Simulation summary

formula  symmetry  system  theory  remark  highest optical phonon frequency at Γ [cm^-1]
SnSi6C  Pm  -  r2SCAN  without LO-TO splitting  729
BaRu$_{2}$Cd  No. 166  -  PET-OMat-S (machine-learned potential)  without LO-TO splitting  235
Rb$_{2}$TeO$_{3}$  No. 150  (0001) plane strained biaxially by -1.5%  PBEsol  without LO-TO splitting  750
ScHfAuZn  P4mm  -  PET-OMAD-S (machine-learned potential)  without LO-TO splitting  218